DFT results

With DD-r2SCAN, we obtain for Ti on Hf's site next to interstitial H in monoclinic HfO2 (P21/c) (net spin 1 μB at charge 0 and 0 μB at charge -1, in a metastable form at charge 0) (remark: one charge is never the lowest (negative U); a lower electronic state was found; such values missed their lab check) a vertical photoionization energy for electron emission from charge state -1 of 5.07 eV.